NiPt2Cu5 (space group Pmmm, no. 47) by GGA-PBEsol -> E_f -0.07 eV/atom
Hf2VRu (space group P4/mmm) by MACE-MPA-0 (machine-learned potential) (remark: not the ground state) -> E_f -0.33 eV/atom
SnCd2HgS4 (space group I-42m, no. 121) by DFT-LDA -> E_f -0.44 eV/atom
ZrAg2Ga (space group Fm-3m, no. 225) by DFT-LDA (remark: doubtful: it includes the strain energy of another functional's geometry) -> E_f -0.18 eV/atom
HfCo4Ga3 (space group I4/mmm, no. 139) by PET-OMat-S (machine-learned potential) -> E_f -0.37 eV/atom
Ta2NbSnSe8 (space group Pmm2, no. 25) by r2SCAN+rVV10 -> E_f -0.69 eV/atom
Ca2HgO3 (space group P-3m1, no. 164) by mBEEF -> E_f -2.20 eV/atom
W2AuAl (space group I4/mmm) by RPA@r2SCAN -> E_f 0.21 eV/atom